First-principles data

HfZr3Se4H8 [R3m] by RPA@r2SCAN → formation energy from the elements -0.85 eV/atom
W2S2SeTe [Cm], freestanding sheet, layer number N = 1 by r2SCAN (remark: doubtful: it includes the strain energy of another functional's geometry) → formation energy from the elements -0.59 eV/atom
Ba3AgAu3In2 [Cm] by r2SCAN → formation energy from the elements -0.64 eV/atom
SrCa3AgPd3 [Pmm2] by PBEsol → formation energy from the elements -0.50 eV/atom
YZn4Ga2 [Cmmm] by PET-OMAD-S (machine-learned potential) → formation energy from the elements -0.33 eV/atom
SrMoW5S8 [P1] by r2SCAN → formation energy from the elements -0.87 eV/atom
Sc4Ta2B3C [P1] by PBEsol → formation energy from the elements -0.32 eV/atom
Cu3Au5In [Imm2] by SOGGA → formation energy from the elements -0.06 eV/atom
Hg5SeTe4 [I-4] by PET-OMat-S+D3(BJ) (machine-learned potential) → formation energy from the elements -0.10 eV/atom
In2Ga2AlSb5 [I-4m2] by r2SCAN → formation energy from the elements -0.22 eV/atom
BaCaCdAsBi [Cmc2_1] by HSE06 → formation energy from the elements -0.99 eV/atom
La3AuAg3 [Imm2] by r2SCAN → formation energy from the elements -0.42 eV/atom
HfTiCoIn [P4mm] by PET-OMat-S (machine-learned potential) → formation energy from the elements -0.23 eV/atom
Cs2AgCl [Cmcm] by BEEF-vdW (remark: doubtful: it includes the strain energy of another functional's geometry) → formation energy from the elements -1.08 eV/atom
CrPt5 [Cmmm] by HSE06 (remark: doubtful: it includes the strain energy of another functional's geometry) → formation energy from the elements -0.28 eV/atom
AuCu5Sn6 [P-3m1] by SevenNet-0 (machine-learned potential) → formation energy from the elements -0.06 eV/atom